Calculated properties

## TaGe2 (tantalum digermanide) (space group P4/nmm, No. 129)
hybrid DFT (HSE06) results
remark: doubtful: it includes the strain energy of another functional's geometry
relative total energy (P6222 phase taken as zero): 97.63 meV per atom